crystal & symmetry & case & method & longest distance from O to its first shell of neighbours [Å] & mean transverse strain [%] \\
\hline
ordered W0.75Mo0.25O3 & Pmm2, orthorhombic & uniaxial strain ε = -1.2% along [010] & PBE & 1.910 & 0.469 \\